First-principles data

Compound  Theory  Remark  Result
crystalline TaWN2 gate on Al2O3, interfacial oxygen 2 nm⁻²  r2SCAN with HSE06 band edges  a learned potential made the glass; doubtful  p-type Schottky barrier height 2.789 eV
largely disordered CdNi gate on ZrO2, interfacial oxygen 4.5 nm⁻²  r2SCAN with HSE06 band edges  a learned potential made the glass; doubtful  p-type Schottky barrier height 3.10 eV
crystalline Mo3WC4 on amorphous ZrO2 with 7 O/nm² between them  r2SCAN with HSE06 band edges  a learned potential made the glass; doubtful  p-type Schottky barrier height 3.602 eV
Al0.9Sc0.1O1.5 on top of 4H-SiC  r2SCAN with hybrid band edges  a learned potential made the glass  valence-band edge of the semiconductor above that of the insulator 2.749 eV
Tl3Pt gate on Al2O3  r2SCAN with HSE06 band edges  a learned potential made the glass; doubtful  p-type Schottky barrier height 4.513 eV
Ca0.8Nb0.2O1.11N0.12 on top of 4H-SiC  r2SCAN with hybrid band edges  a learned potential made the glass  valence-band edge of the semiconductor above that of the insulator 2.392 eV
NbSb on amorphous Al2O3  r2SCAN with HSE06 band edges  a learned potential made the glass; doubtful  p-type Schottky barrier height 3.878 eV
crystalline TiAlN2 gate on HfSiO4, interfacial oxygen 4.5 nm⁻²  r2SCAN with HSE06 band edges  a learned potential made the glass; doubtful  p-type Schottky barrier height 3.766 eV